Calculated properties

DFT (LDA) gives a neutral Au vacancy in Ba2AuInO4 [P4/mmm] (32-atom cell) (remark: doubtful: the moment doesn't fit the electron count, so bands are partly filled on this k-mesh) a net magnetic moment of the simulation cell (spin only) of 0.778 μB and a max. atomic spin moment ms of 0.128 μB. DFT-r2SCAN predicts that V(O)^0 (next to 1 Fe) in FeSr4SbO8 [Cmmm, #65] (28-atom cell) (remark: not the ground state) has a net magnetic moment of the simulation cell (spin only) of 8 μB and a max. atomic spin moment ms of 3.672 μB. DFT-PBEsol gives Al(Ge) in Mn2CoGe (manganese cobalt germanide) [F-43m, #216] (1 in 8) (remark: doubtful: a reported test of magnetic order or of stability may not show what is said of it) a net magnetic moment of the simulation cell (spin only) of 23 μB and a max. atomic spin moment ms of 2.637 μB. r2SCAN+rVV10 predicts that C substituting for O (site 1 of 2) in orthorhombic LaGaO3 [Pnma] (1 in 24) has a net magnetic moment of the simulation cell (spin only) of 2 μB and a max. atomic spin moment ms of 1.078 μB.